DFT results

Compound, Method, Remark, Γ_hop per path for step descent at 25 °C [s⁻¹], Γ_hop per path for step descent at 100 °C [s⁻¹], Γ_hop per path for step descent at 250 °C [s⁻¹], Γ_hop per path for step descent at 400 °C [s⁻¹]
isolated Sb adatom at a close-packed step edge of V(110), transition-state theory on r2SCAN+rVV10 with PBEsol's prefactor, this method missed its lab check on barriers, 3.3e-09, 5e-05, 2.9, 1300
single In adatom at a close-packed step of fcc Co(100), transition-state theory on RPBE, the same calculation in r2SCAN+rVV10 missed its lab check on barriers, 5.9e+06, 7.6e+07, 1.4e+09, 7.2e+09
isolated Mg adatom at a close-packed step edge of Pt(100), transition-state theory on PBEsol with r2SCAN+rVV10's prefactor, the same calculation in r2SCAN+rVV10 missed its lab check on barriers, 0.0015, 2.0, 7500, 720000
lone Cu adatom at a square-microfaceted A step on Ti(0001), transition-state theory on PBEsol, the same calculation in r2SCAN+rVV10 missed its lab check on barriers, 0.11, 50, 55000, 2.6e+06
isolated Ti adatom at a close-packed step edge of W(110), transition-state theory on RPBE with r2SCAN+rVV10's prefactor, the same calculation in r2SCAN+rVV10 missed its lab check on barriers, 2.4e-12, 1.8e-07, 0.065, 78
adsorbed Ta monomer at a type-B step (triangular microfacet) on Re(0001), transition-state theory on r2SCAN+rVV10, this method missed its lab check on barriers, 2.2e-16, 9.3e-11, 0.00025, 0.89
isolated Pt adatom at a close-packed step edge of Al(100), transition-state theory on r2SCAN+rVV10, this method missed its lab check on barriers, 1.8e-21, 8.6e-15, 3.6e-07, 0.0060
isolated Co adatom at a close-packed step edge of Ta(110), transition-state theory on RPBE with PBEsol's prefactor, the same calculation in r2SCAN+rVV10 missed its lab check on barriers; functionals disagree on its spin, 6.3e-09, 8.8e-05, 4.7, 1900
"isolated Ru adatom at the B-type step of Ru(0001), triangular microfacet, with every third step-edge site occupied by Ta", transition-state theory on PBEsol, the same calculation in r2SCAN+rVV10 missed its lab check on barriers; the added element's arrangement is assumed, 2.9e-06, 0.012, 160, 32000
adsorbed In monomer at a type-B step (triangular microfacet) on Ag(111), transition-state theory on r2SCAN+rVV10, this method missed its lab check on barriers, 3.2e+06, 4.1e+07, 7.3e+08, 3.6e+09
lone Al adatom at a square-microfaceted A step on Rh(111), transition-state theory on PBEsol, the same calculation in r2SCAN+rVV10 missed its lab check on barriers, 26000, 1.1e+06, 8e+07, 8.6e+08
adsorbed Pd monomer at a type-B step (triangular microfacet) on Au(111), transition-state theory on PBEsol with r2SCAN+rVV10's prefactor, the same calculation in r2SCAN+rVV10 missed its lab check on barriers, 20, 3400, 1.2e+06, 3e+07